| formula | space group | theory | turn angle per unit length of the magnetic spiral by the generalized Bloch theorem (GBT) [° per nm] |
|---|---|---|---|
| Cu2Zn3NiV4O16 | C2/m, #12 | LDA+U | 242 |
| iron fluoride FeF3 | P2_1/m, #11 | LDA+U | 184 |